Computed values

* reaction AlH2(iPr-amd)* → AlH(iPr-amd)* + H* on Al/Cu-terminated η2-CuAl(001) (axes b < c < a), iPr-amd: N,N'-diisopropylacetamidinate: rev-vdW-DF2 aluminum-hydrogen distance in the activated complex (bond being broken) 3.08 angstrom, modulus of the imaginary harmonic frequency of the transition structure on a rigid slab 632 cm-1, Bader charge on the adsorbate in the transition state (net) -0.98 e, zero-point energy correction to the forward activation energy -0.09 eV